Calculated properties

We ran PBEsol on InAlGaP2As (No. 5) (remark: doubtful) and found that its static dielectric constant is 13.2. When the (100) surface of CoCuAl (No. 11) (11.5-Å-thick slab) is calculated with LDA, the workfunction is 4.37 eV. When the (100) surface of Rh2O3(II)-type Fe2O3 (10.3-Å-thick slab) is calculated with PBEsol (remark: doubtful), the surface energy σ is 1.02 J/m². Experimentally, Fe2O3 (haematite, R-3c) has a mean surface energy of 1.357 J/m² (surface free energy in vacuo). We ran PBEsol+DMFT on the (110) surface of HfNbMn2 (No. 123) (4.3-Å-thick slab) and found that its highest long-lived on-site d-electron moment in the paramagnetic (PM) phase is 1.268 Bohr magnetons, its max. instantaneous d moment is 2.330 Bohr magnetons and its quasiparticle mass renormalization is 2.202. When the (010) surface of SrCuCo2F8 (No. 65) (10.8-Å-thick slab) is calculated with r2SCAN, the average nearest-neighbor distance ⟨d_NN⟩ is 2.032 Å, the film thickness t from the outermost nuclear positions is 9.742 Å and the minimum nearest-neighbour distance is 1.955 Å. When the (101) surface of Nb2MoGa2 (No. 127) (9.3-Å-thick slab) is calculated with r2SCAN, the DOS within ~0.2 eV of E_F is 0.613 states/eV per atom. When iodine at the sulfur position (I_S) (site 3 of 3) in monoclinic Cu2SnS3 (1-in-18 replacement) is calculated with r2SCAN, the largest single-site spin moment (m_max) is 0.133 Bohr magnetons. We ran vdW-DF2 on a neutral calcium-on-zirconium antisite defect (Ca_Zr) in CaZrCu2 (No. 123) (supercell size: 32 atoms) and found that its DOS within ~0.4 eV of E_F is 0.766 states/eV per atom.